Simulation summary

α-Al₂O₃(0001) hydroxylated to 15.3 bridging OH/nm², reaction O-H* + AlMeCl2 → O-AlCl2* + CH4 (first ligand exchange), A_cell = 1.37 nm² / HSE06-D3(BJ)//r²SCAN+rVV10 (remark: not checked against measurements) / ΔE_ads of the pre-reaction complex (negative when bound) -2.58 eV / net energy change from isolated reactants to isolated products -3.19 eV / final-state energy with the by-product desorbed, referenced to the isolated reactants (best site found) -3.50 eV / ΔE_rxn from separated reactants to products still adsorbed on the surface -3.44 eV / gaseous product desorption energy 0.25 eV
the reaction HCHO* → CH2* + O* on Ru(0001) precovered with 0.6 cymene per nm², 1.59 nm² cell, cymene: p-cymene / RPBE//rev-vdW-DF2 (remark: any barrier to entering the layer is left out) / TS energy vs. gas-phase reactant 0.37 eV
greenockite (cadmium(II) sulfide), Er dopant on a Cd site (ErCd) / HSE06 (remark: this method missed its lab check) / maximum stable charge state 1 e / lower end of the stable charge-state range 0.00 e
niobium trialuminide (NbAl₃) (I4/mmm, no. 139), solute Ti atoms, chemical potentials bounded by the elemental phases or spontaneous vacancy formation, competing compounds not considered / RPBE on r²SCAN geometries (remark: the same calculation in r2SCAN missed its lab check; this route is in doubt) / equilibrium E_a for Al-vacancy-assisted diffusion from the ground-state site, Nb-rich 2.54 eV / equilibrium activation energy Q for diffusion via Al vacancies in the Al-rich limit, measured from its lowest-energy site 5.09 eV
niobium metal (Nb) (Im3̄m, no. 229), F interstitial defect (Fᵢ), F absorbed from F₂ gas into its preferred site, coordinated to 6 Nb / RPBE on rescaled r²SCAN geometries (remark: not checked against measurements) / dissolution energy neglecting zero-point vibrations -1.40 eV / zero-point-corrected dissolution energy (zero-point term from r²SCAN) -1.37 eV
amorphous SiO₂ slab bearing 4.1 OH per square nanometer of surface, band of the Si-O stretch of OH bonded to Mo and Si (one mode per cell) at the reacting site before the step O-H* + O-MoCl4* → (O)2MoCl3* + HCl (earlier: MoCl5 binds at O-H and loses Cl as HCl), 1.5 nm² per periodic cell / rev-vdW-DF2 (remark: not checked against measurements; one small patch, and a learned potential made the glass; less sure, as it couples to atoms that were held) / infrared band strength per cell for out-of-plane polarisation 40 km/mol
amorphous Si₂N₂O surface with 1.7 NH₂/nm², 3.4 OH/nm² and 3.4 NH/nm², etch step (*N)(*O)2SiF + HF(g) + HF(g) → (*N)(*O)SiF2 + *OH + HF(g) (HF breaking the Si-O back bond, with a second HF as the proton's relay), Si site, starting neighbours F 1.59 Å, O 1.62 Å, O 1.62 Å, N 1.70 Å, the 1.62 Å bond breaks, 1.18 nm² surface cell / transition-state theory on RPBE//r²SCAN+rVV10 (remark: r2SCAN+rVV10 missed its lab check on barriers; its edge-sharing tetrahedra may be unusually reactive; one patch of a glass that a learned potential made; one site of one small amorphous model; the surface is metastable, as it has a lower form) / log10(k/s⁻¹) for barrier crossing from the adsorbed state at 25 °C -13.8 / log10(k/s⁻¹) for barrier crossing from the adsorbed state at 250 °C -2.7 / log10(k/s⁻¹) for barrier crossing from the adsorbed state at 600 °C 3.2
β-Ga2O3 (C2/m), vanadium (V, which isn't a vacancy) on Ga's site, charge +1, spin 1/2, on the Ga site with 6 O at a mean 2.00 Å, about Cs symmetry, nucleus: Ga with 4 O at 1.83 to 1.88 Å, 3.47 Å from the atom with the most spin, mean of 2 alike / r²SCAN on HSE06 geometries (remark: the isotropic part lacks core polarization; in a test radical the isotropic part was over 25% off the all-electron value) / Fermi contact term for ⁶⁹Ga 6.68 MHz / b(⁶⁹Ga) (axial hf term, A∥ = a + 2b) 0.63 MHz
the reaction Rh(hfac)(CO)2(g) + 2 HCOOH(g) → Rh(s) + CF3CHO(g) + 7 CO(g) + 1/2 H2(g) + 3 HF(g), hfac: hexafluoroacetylacetonate / RPBE//rev-vdW-DF2 (remark: this method missed its lab check, putting depositions too far uphill) / reaction energy (electronic) 4.54 eV / reaction Gibbs energy at 200 °C with all gaseous species at partial pressures of 1 bar -2.42 eV / reaction Gibbs energy at 300 °C with all gaseous species at partial pressures of 1 bar -3.72 eV / reaction Gibbs energy at 400 °C with all gaseous species at partial pressures of 1 bar -5.01 eV
MoO₂Br₂ adsorbate on Si-terminated Mo₃Si(110) bearing 7.4 Cl atoms nm⁻², slab cell with a surface area of 1.35 nm² / optB88-vdW//rev-vdW-DF2 (remark: the same calculation in rev-vdW-DF2 missed its lab check on clean surfaces; the layer rearranges into a higher form than its reference, and a lower one may exist) / adsorption energy, with more negative values meaning stronger binding -1.46 eV
rhodium aluminide (RhAl) (Pm3̄m, no. 221), vanadium diffusing by the vacancy mechanism, replacing aluminum, with an aluminum-site vacancy as its partner / r2SCAN / QTAIM (Bader) net atomic charge of V at the saddle point 1.16 e / V magnetic moment at the saddle point 1.86 Bohr magnetons / saddle-point relaxation volume 2.7 Å^3 / shortest V–Rh separation in the transition-state geometry 2.35 angstrom
zinc-blende aluminium phosphide, Gd dopant on an Al site (GdAl) / r²SCAN with HSE06 band edges + a polaron self-interaction correction (remark: may be too deep; 4f levels left out) / donor level (+1/0) above E_v 0.38 eV / donor level (+1/0) below E_c 1.90 eV
amorphous 4:2:3 indium-gallium-zinc oxide, O atom (neighbours Zn at 1.90 Å (which has 4 O), Zn at 1.95 Å (4 O), In at 2.00 Å (4 O); 2.76 Å from the defect) at an O vacancy holding one H (charge 0; as H on metal; the missing O was bonded to 3 In; nearest metals In at 2.0 Å, In at 2.0 Å, In at 2.3 Å, Zn at 2.8 Å and Zn at 3.0 Å) / r2SCAN (remark: not checked against measurements; a learned potential made the glass; it may ionize in a larger cell; this form is never the stable one in HSE06) / ¹⁷O isotropic hfcc -28.3 MHz / smallest-magnitude ¹⁷O A-tensor principal component -14.6 MHz / intermediate-magnitude ¹⁷O A-tensor principal component -15.2 MHz / ¹⁷O hyperfine principal value (largest in magnitude) -55.2 MHz
(0001) face of hexagonal-phase La₂O₃ after hydroxylation, with OH at an areal density of 10.0 nm⁻², surface O atom (bonded to 3 La, and to Al of the adsorbate; 0.3 Å below the adsorbate-free surface's top heavy atom) beside the adsorbed product of the step O-AlCl2* + H2O → O-AlCl(OH)* + HCl (earlier: AlCl3 monomer binds at O-H and loses Cl as HCl), coverage 0.83 × 10¹⁴ cm⁻² / PBEsol ΔSCF on r²SCAN+rVV10 geometries (remark: its lab check passed, but had no case like this; one of several forms of this termination; the surface is metastable, as it has a lower form; the product may have lower forms; a little less sure, as it converged slowly) / O 1s core ionization energy (relative to the vacuum level of the surface with no adsorbate, calibrated using one experimental peak) 532.99 eV
bare anatase TiO₂(001), etch step CHF3(g) → CF2 (near the surface, with no covalent bond to it) + F (on 1 Ti) + H (on 1 O), with the surface's Ti-O parted (CHF3 breaking its C-F bond), 1.28 nm² slab cell / HSE06-D3(BJ)//r²SCAN+rVV10 (remark: not checked against measurements; a higher saddle may lie on the way; other bonds change too; the saddle covers only a later part of the step; the surface is metastable, as it has a lower form) / ΔE‡ relative to the adsorbed state 0.71 eV / E_TS − E_separated reactants 0.16 eV / overall activation energy, taken as the largest climb from any state to a later one 0.71 eV
interstitial F in a stack of amorphous SiO2 between TaN(001) electrodes with 4.0 more O per nm², 1.7 Å from the electrode's outer plane at interface 1, 8.0×10¹³ per cm² / HSE06 (remark: one site in one model) / Bader electrons gained by the electrode from the defect -0.53 / Bader charge of the F atom -0.73 e
tetragonal PbTiO3 (P4mm), Se on O's site, on the 1b site with 1 Ti neighbours at a mean 1.76 Å / DD-RSH-CAM / donor level (+1/0) above E_v 1.04 eV / donor level (+1/0) below E_c 2.82 eV
O dangling bond (backed by two Hf) near the interface of amorphous HfO₂ on monolayer MoS₂, depth in a-HfO₂ = 1.4 Å, relative to interface 2 / HISS (remark: one site in one model; the same calculation in HSE06 missed its lab check) / +1/0 transition energy above the valence-band top of single-layer MoS₂ 0.33 eV / 0/-1 transition energy above the valence-band top of single-layer MoS₂ 0.52 eV
clean Ag(111), ordered monolayer of the phosphonic acid C18H39O3P (R-PO(OH)2 → RPO3* + H2, R = octadecyl), 3.97 molecules/nm², 2 per cell / rev-vdW-DF2 (remark: this kind of calculation missed its lab check; such changes were mostly too negative) / WF shift vs. uncoated substrate 0.38 eV
clean InSb (110), neutral P atom on Sb's site, in-plane supercell area 1.80 nm² / r²SCAN+rVV10 / average P–host bond length in the topmost atomic layer 2.55 angstrom / average bond distance ⟨r⟩ to the surrounding host atoms for P in the second atomic plane 2.60 angstrom / avg. P-host bond length (P in atomic layer 3) 2.62 angstrom / average P bond length to host neighbours, 4th atomic layer 2.60 angstrom / average bond length between a P atom in the sixth atomic layer and its host neighbors 2.60 angstrom
perovskite CaTiO₃ with 1 K for Ca and 1 Nb for Ti per 8 formula units, one special quasirandom structure, stress-free geometry, space group P1, pseudocubic a ≤ b ≤ c, mechanically clamped single domain at 0 K / LDA (remark: the same calculation in r2SCAN+rVV10 missed its lab check; the perovskite cell's tilts and polarity may come from its cation order; the cell is polar, so this may be a frozen ferroelectric's response; r2SCAN+rVV10 overestimates undoped CaTiO3's permittivity) / relative permittivity ε_r in the a direction from the D–E chord between ±1 MV/cm 144 / P_ind at 1 MV/cm along the less polarizable of +a and −a 11.05 μC/cm2 / a-axis stored energy density U at 1 MV/cm for the stiffer polarity 4.90 J/cm³ / electric-field-induced polarisation at 1 MV/cm along the softer of the ±a directions 14.36 μC/cm2 / capacitive energy density at an a-axis electric field of 1 MV/cm with the softer polarity 6.27 J/cm³
Ir(cyclo[CCH₂CH₂CHCHCH₂CH₂CH])(ethylcyclopentadienyl)* → Ir(ethylcyclopentadienyl)* + cyclo[CCH₂CH₂CHCHCH₂CH₂CH]* on the Ir(100) surface / rev-vdW-DF2 (remark: this method puts whole depositions too far uphill; an adsorbate's ring lies on the surface, and has nearly left its metal) / reaction energy for separately adsorbed reactants and products -0.21 eV
Zr substituting for one Al atom at a depth of 5.4 Å in Al-terminated Al₃Ti(110) / r²SCAN+rVV10 on rescaled rev-vdW-DF2 geometries (remark: the same calculation in rev-vdW-DF2 missed its lab check on pure metals) / substitutional formation energy E_form (Zr supplied by solid zirconium, Al removed to solid aluminum) 1.36 eV
the gas-phase dissociative ionization e⁻ + AlMe2(OSiMe3) → AlMe2 + OSiMe3⁺ (rearranged) + 2 e⁻ / CCSD(T)//ωB97X-D3(BJ) (remark: not checked against measurements) / thermochemical onset at 0 K 12.00 eV